crystal & space group & case & method & result \\
\hline
Ta3Mo & P21/m & (001) surface, 11.0 Å film & PBEsol & DOS within ~0.2 eV of E$_F$ 0.907 states/eV per atom \\
HgZn$_2$Te$_3$(11$\bar{2}$0) surface & P3m1, trigonal & 4.4 Å film & r2SCAN & electron affinity 3.38 eV \\